Simulation summary

LAK on r2SCAN geometries gives a Ga atom (bonded to 4 O and 1 H; to 4 O without the defect; 1.78 Å from the defect) at interstitial H (charge -1; as H on metal; nearest metals Zn at 1.7 Å, Ga at 1.8 Å, Zn at 2.2 Å, Zn at 3.0 Å and Zn at 3.1 Å) in amorphous ternary oxide containing gallium and zinc in a mole ratio of 1 to 5 (remark: such values missed their lab check; a learned potential made the glass; usually not the lowest form at this charge; the sign means little, as η is near 1) a C_Q (e²qQ/h) of ⁷¹Ga of -6.9 MHz.
ωB97M-V/SMD//B3LYP-D4 predicts that the second intermediate in the aqueous cleavage of the Si-O bond of Si(OH)2F-OH by F⁻ with NH4⁺ (3 further explicit waters, etchant at 1 mol/L, its parts already together, associative path; at this point: adduct) (remark: a structure keeps a stray imaginary mode) has a Wiberg bond index of the Si–O bond to the leaving group of 0.40, an IAO net charge q(Si) of the central atom of 1.97 e and a partial charge on the leaving oxygen from intrinsic atomic orbital analysis of -0.72 e.
HISS + transition-state theory with a kT/h prefactor predicts that an O vacancy close to an interface in the HfO$_{2}$:La/SiO$_{2}$/Si(001) stack (4.8 Å into the amorphous HfO2 from interface 2, the first interface of SiO2 with HfO2, total charge 0, reaction: the O vacancy + H2 → 2 H on its cations) (remark: one path at one site in one model; the reactants have a lower arrangement; not checked against measurements) has a common logarithm of the forward rate coefficient in s⁻¹, with zero-point correction, at 125 °C of 9.1 and a common logarithm of the forward rate coefficient in s⁻¹, with zero-point correction, at 400 °C of 10.9.
r2SCAN gives Cr on C's site in 3C-SiC [F-43m] (charge +2, 2 unpaired electrons, Cr relaxed off the site, like an interstitial beside a vacancy) a distance r(Cr–C) to the nearest C (counting atoms neighbouring Cr or its initial position) of 2.03 Å, a Cr–C distance for the 2nd to 3rd nearest C atoms among the neighbors of Cr and of its initial site of 2.07 Å, a length of each of the 3 shortest Cr–Si contacts, counting neighbors of Cr and of its unrelaxed position of 2.23 Å and a chromium–silicon separation for the 4th closest Si in the combined coordination environment of Cr and its unrelaxed site of 3.39 Å.